DFT results

PBEsol run on CrN3Zr2 (space group Immm, #71), (010) slab, 4.5 Å film finished: magnetic moment = 0.49 μ_B/atom